Simulation summary

CaAl2Ge2 (#164), hole-type charge carriers by HSE06 with spin–orbit coupling → Seebeck coefficient at 600 K and a carrier concentration of 1e+18 cm⁻³ -73 uV/K, Seebeck coefficient at 600 K and a carrier concentration of 1e+19 cm⁻³ -67 uV/K, Seebeck coefficient at 600 K and a carrier concentration of 1e+20 cm⁻³ 13 uV/K, Seebeck coefficient at 600 K and a carrier concentration of 1e+21 cm⁻³ 49 uV/K
Mg3Si9B36C (#160), electrons in the conduction band by r2SCAN with spin–orbit coupling → Seebeck coefficient at 600 K and a carrier concentration of 1e+18 cm⁻³ -578 uV/K, Seebeck coefficient at 600 K and a carrier concentration of 1e+19 cm⁻³ -380 uV/K, Seebeck coefficient at 600 K and a carrier concentration of 1e+20 cm⁻³ -194 uV/K, Seebeck coefficient at 600 K and a carrier concentration of 1e+21 cm⁻³ -63 uV/K
TaIrSi (Pnma), electrons by HSE06 with spin–orbit coupling → Seebeck coefficient at 600 K and a carrier concentration of 1e+18 cm⁻³ -6 uV/K, Seebeck coefficient at 600 K and a carrier concentration of 1e+19 cm⁻³ -6 uV/K, Seebeck coefficient at 600 K and a carrier concentration of 1e+20 cm⁻³ -6 uV/K, Seebeck coefficient at 600 K and a carrier concentration of 1e+21 cm⁻³ -12 uV/K
TaO(AsO4) (#85), electrons in the conduction band by HSE06 with spin–orbit coupling → Seebeck coefficient at 600 K and a carrier concentration of 1e+18 cm⁻³ -595 uV/K, Seebeck coefficient at 600 K and a carrier concentration of 1e+19 cm⁻³ -398 uV/K, Seebeck coefficient at 600 K and a carrier concentration of 1e+20 cm⁻³ -213 uV/K, Seebeck coefficient at 600 K and a carrier concentration of 1e+21 cm⁻³ -107 uV/K
K2AgAs (Cmcm), holes by r2SCAN with spin–orbit coupling → Seebeck coefficient at 600 K and a carrier concentration of 1e+18 cm⁻³ 768 uV/K, Seebeck coefficient at 600 K and a carrier concentration of 1e+19 cm⁻³ 570 uV/K, Seebeck coefficient at 600 K and a carrier concentration of 1e+20 cm⁻³ 373 uV/K, Seebeck coefficient at 600 K and a carrier concentration of 1e+21 cm⁻³ 183 uV/K
SrS3 (#113), electrons in the conduction band by r2SCAN with spin–orbit coupling → Seebeck coefficient at 600 K and a carrier concentration of 1e+18 cm⁻³ -664 uV/K, Seebeck coefficient at 600 K and a carrier concentration of 1e+19 cm⁻³ -467 uV/K, Seebeck coefficient at 600 K and a carrier concentration of 1e+20 cm⁻³ -280 uV/K, Seebeck coefficient at 600 K and a carrier concentration of 1e+21 cm⁻³ -131 uV/K
LiSbF4 (#198), hole-type charge carriers by r2SCAN with spin–orbit coupling (remark: The holes are so heavy that they may hop rather than move in bands, which the calculation assumes) → Seebeck coefficient at 600 K and a carrier concentration of 1e+18 cm⁻³ 830 uV/K, Seebeck coefficient at 600 K and a carrier concentration of 1e+19 cm⁻³ 632 uV/K, Seebeck coefficient at 600 K and a carrier concentration of 1e+20 cm⁻³ 433 uV/K, Seebeck coefficient at 600 K and a carrier concentration of 1e+21 cm⁻³ 230 uV/K
Ga2TiO5 (P21), electrons by r2SCAN with spin–orbit coupling → Seebeck coefficient at 600 K and a carrier concentration of 1e+18 cm⁻³ -705 uV/K, Seebeck coefficient at 600 K and a carrier concentration of 1e+19 cm⁻³ -507 uV/K, Seebeck coefficient at 600 K and a carrier concentration of 1e+20 cm⁻³ -311 uV/K, Seebeck coefficient at 600 K and a carrier concentration of 1e+21 cm⁻³ -127 uV/K
Sr5As2P6 (#12), hole-type charge carriers by HSE06 with spin–orbit coupling → Seebeck coefficient at 600 K and a carrier concentration of 1e+18 cm⁻³ 657 uV/K, Seebeck coefficient at 600 K and a carrier concentration of 1e+19 cm⁻³ 460 uV/K, Seebeck coefficient at 600 K and a carrier concentration of 1e+20 cm⁻³ 269 uV/K, Seebeck coefficient at 600 K and a carrier concentration of 1e+21 cm⁻³ 119 uV/K
Li4SrP2 (#166), electrons in the conduction band by r2SCAN with spin–orbit coupling → Seebeck coefficient at 600 K and a carrier concentration of 1e+18 cm⁻³ -617 uV/K, Seebeck coefficient at 600 K and a carrier concentration of 1e+19 cm⁻³ -420 uV/K, Seebeck coefficient at 600 K and a carrier concentration of 1e+20 cm⁻³ -229 uV/K, Seebeck coefficient at 600 K and a carrier concentration of 1e+21 cm⁻³ -82 uV/K
Ag2GeO3 (#19), electrons in the conduction band by r2SCAN with spin–orbit coupling (remark: The undoped crystal's own electrons and holes change the coefficient by 10 μV/K or more up to 10¹⁸ per cm³ at 600 K and up to 10¹⁹ at 900 K, and the second set's often at heavier doping and lower temperature too. Those values hang on the gap, and on giving electrons and holes the same relaxation time. r2SCAN usually makes a gap too narrow. HSE06 gives these bands a gap of 1.29 eV) → Seebeck coefficient at 600 K and a carrier concentration of 1e+18 cm⁻³ -330 uV/K, Seebeck coefficient at 600 K and a carrier concentration of 1e+19 cm⁻³ -296 uV/K, Seebeck coefficient at 600 K and a carrier concentration of 1e+20 cm⁻³ -122 uV/K
Li4Be3(PO4)3Cl (P-43n), holes by r2SCAN with spin–orbit coupling (remark: The holes are so heavy that they may hop rather than move in bands, which the calculation assumes) → Seebeck coefficient at 600 K and a carrier concentration of 1e+18 cm⁻³ 880 uV/K, Seebeck coefficient at 600 K and a carrier concentration of 1e+19 cm⁻³ 682 uV/K, Seebeck coefficient at 600 K and a carrier concentration of 1e+20 cm⁻³ 484 uV/K, Seebeck coefficient at 600 K and a carrier concentration of 1e+21 cm⁻³ 284 uV/K